Computed values

At the r2SCAN+rVV10 level, Cu₂GeTe₃ (space group Imm2) shows a rms displacement at 298 K (Cu, a) of 0.124 Å, a rms displacement at 298 K (Cu, b) of 0.122 Å, a rms displacement at 298 K (Cu, c) of 0.128 Å, a rms displacement at 298 K (Ge, a) of 0.106 Å, a rms displacement at 298 K (Ge, b) of 0.101 Å and a rms displacement at 298 K (Ge, c) of 0.106 Å.
According to r2SCAN+U, V2OF5 (space group P1) has a rms displacement at 298 K (V, a) of 0.071 Å, a rms displacement at 298 K (V, b) of 0.070 Å, a rms displacement at 298 K (V, c) of 0.069 Å, a rms displacement at 298 K (O, a) of 0.090 Å, a rms displacement at 298 K (O, b) of 0.091 Å and a rms displacement at 298 K (O, c) of 0.086 Å.
At the r2SCAN+U level, FeV₃O₈ (space group Cm) shows a rms displacement at 298 K (Fe, a) of 0.065 Å, a rms displacement at 298 K (Fe, b) of 0.060 Å, a rms displacement at 298 K (Fe, c) of 0.072 Å, a rms displacement at 298 K (V, a) of 0.061 Å, a rms displacement at 298 K (V, b) of 0.064 Å and a rms displacement at 298 K (V, c) of 0.064 Å.
According to r2SCAN, NaZn(CO₃)(OH) (space group Pc) has a rms displacement at 298 K (Na, a) of 0.142 Å, a rms displacement at 298 K (Na, b) of 0.125 Å, a rms displacement at 298 K (Na, c) of 0.148 Å, a rms displacement at 298 K (Zn, a) of 0.102 Å, a rms displacement at 298 K (Zn, b) of 0.107 Å and a rms displacement at 298 K (Zn, c) of 0.114 Å.